First-principles data

formula & symmetry & method & result \\
\hline
Al3As2P & No. 119 & SG4 & elastic tensor component C13 60.61 GPa; elastic tensor component C33 113.4 GPa; elastic tensor component C44 52.07 GPa; νH 0.282; hardness (Vickers, empirical estimate) 6.060 GPa; longitudinal sound velocity vl (polycrystalline) 6.319 km s⁻¹ \\
Hg2MgPbTe4 & No. 82 & GGA-PBEsol & elastic tensor component C13 32.32 GPa; elastic tensor component C33 41.45 GPa; elastic tensor component C44 1.39 GPa; νH 0.458 \\
Al3As2In3P4 & No. 156 & r²SCAN & elastic tensor component C13 39.78 GPa; elastic tensor component C33 148.3 GPa; elastic tensor component C44 34.53 GPa; νH 0.274; hardness (Vickers, empirical estimate) 5.987 GPa; longitudinal sound velocity vl (polycrystalline) 5.601 km s⁻¹ \\
CuMoZn2 & No. 123 & GGA-PBEsol & elastic tensor component C13 140.2 GPa; elastic tensor component C33 189.9 GPa; elastic tensor component C44 103.1 GPa; unscreened plasma energy averaged over polarisation directions 6.314 eV; Drude ħω_p (ab-plane component) 6.681 eV; free-carrier plasma energy in the c direction 5.509 eV \\
CdPb3S2Se2 & No. 160 & GGA-PBEsol & elastic tensor component C13 48.36 GPa; elastic tensor component C33 85.97 GPa; elastic tensor component C44 33.10 GPa; νH 0.323; longitudinal sound velocity vl (polycrystalline) 3.474 km s⁻¹; transverse wave speed cT in a polycrystalline solid 1.778 km s⁻¹ \\
AgBa2O4Sc & No. 123 & LDA & elastic tensor component C13 49.06 GPa; elastic tensor component C33 227.1 GPa; elastic tensor component C44 13.86 GPa; νH 0.337 \\
CrNbRuTa & No. 99 & GGA-PBEsol & elastic tensor component C13 157.6 GPa; elastic tensor component C33 445.1 GPa; elastic tensor component C44 69.48 GPa; νH 0.332; longitudinal sound velocity vl (polycrystalline) 5.638 km s⁻¹; transverse wave speed cT in a polycrystalline solid 2.825 km s⁻¹ \\
ordered Cs0.5Rb1.5Te & No. 115 & GGA-PBEsol & elastic tensor component C13 8.41 GPa; elastic tensor component C33 20.16 GPa; elastic tensor component C44 4.66 GPa; νH 0.317; longitudinal sound velocity vl (polycrystalline) 2.364 km s⁻¹; transverse wave speed cT in a polycrystalline solid 1.224 km s⁻¹ \\